Calculated properties

[DFT-HSE06] an O vacancy with added OH near the interface of Si4O5N2 on Si(001), 0.3 Å into the amorphous Si4O5N2 from interface 1 (remark: one site in one model; a lower structure may be missing; its depth differs with its charge; not checked against measurements): passivation reaction energy (negative if exothermic) exchanging atoms with H2 molecules and O2 molecules (Fermi level at mid-gap of Si) = -3.00 eV, passivation reaction energy (negative if exothermic) from H2O, releasing 1/2 H2 (Fermi level at mid-gap of Si) = -0.39 eV